{"formula": "Ta2Mn3Au", "sg": "P63/mmc", "xc": "SCAN+rVV10", "density of states within about 0.4 eV of the Fermi level [states/eV per atom]": 0.810}
{"formula": "MgZn2Se3", "sg": "I-4m2", "xc": "PET-OMat-S (machine-learned potential)", "volume [Å³ per atom]": 25}
{"formula": "MgGa5", "sg": "C2/m", "case": "(110) surface plane, film thickness 14.7 Å", "xc": "PBEsol", "mean distance to the nearest neighbour [Å]": 2.716, "distance between the film's outermost nuclei [Å]": 12.82, "shortest distance between two atoms [Å]": 2.661}
{"formula": "Rh3PtGa2", "sg": "P2/m", "case": "Rh_Ga^{0}, 24-atom host supercell", "xc": "r2SCAN+rVV10", "density of states within about 0.4 eV of the Fermi level [states/eV per atom]": 0.808}
{"formula": "Ag2HgSiS2Se2", "sg": "Fmm2", "xc": "PBEsol", "calculated gap between filled and empty levels [eV]": 0.086}
{"formula": "KMgH9C2O10", "sg": "P-1", "case": "Li_i^{0}, 46-atom simulation cell, with respect to the elemental phases", "xc": "r2SCAN", "formation energy [eV]": 1.0}
{"formula": "HfCuSi2", "case": "(100)-cut slab, ~7 Å thick, outermost Cu replaced by Au", "xc": "r2SCAN", "density of states within about 0.2 eV of the Fermi level [states/eV per atom]": 0.490}
{"formula": "Pb7S5SeTe", "sg": "Imm2", "case": "Vac_S^{0} (site 2 of 5), 28-atom simulation cell, with respect to the elemental phases", "xc": "r2SCAN+SOC", "remark": "doubtful: it includes the strain energy of another functional's geometry", "formation energy [eV]": 2.2}
{"formula": "Zr5TaZn4", "sg": "P4/mmm", "case": "neutral Ta-on-Zn antisite (next to 6 Zn and 8 Zr), 40-atom cell", "xc": "PBEsol", "density of states within about 0.4 eV of the Fermi level [states/eV per atom]": 0.839}
{"formula": "zinc oxide", "case": "Te_Zn, substituted fraction x = 1/18", "xc": "BEEF-vdW", "substitution energy [eV]": 4.1}
{"formula": "Ba2SrZn", "sg": "P4mm", "xc": "MACE-MPA-0 (machine-learned potential)", "bulk modulus [GPa]": 14}
{"formula": "Be2Si2NAs3", "sg": "C2", "xc": "PBEsol0", "calculated band gap [eV]": 2.1}